Computed values

## monoclinic C6H3Cl3 (space group C2/c), -0.8% biaxial strain in the (001) plane
PBEsol+D3(BJ) results
me*: 5.32 m0

## hexagonal Ta2Cr2AlC3 (space group P6_3/mmc), +1% biaxial strain in the (0001) plane
DFT-PBEsol results
net magnetic moment μ: 0.25 μB/atom

## cubic Ba4Co (space group Pm-3m)
r2SCAN+rVV10 results
remark: doubtful: it includes the strain energy of another functional's geometry
ΔHf: 0.34 eV atom⁻¹

## antiperovskite Sr3SnO (space group Pm-3m)
DFT-r2SCAN results
VRH shear modulus G: 39.42 GPa
isotropic Young's modulus in the Voigt–Reuss–Hill (VRH) scheme: 93.11 GPa
single-crystal elastic constant C11: 96.14 GPa
single-crystal elastic constant C12: 24.93 GPa
single-crystal elastic constant C44: 42.19 GPa
isotropic Poisson ratio (VRH): 0.181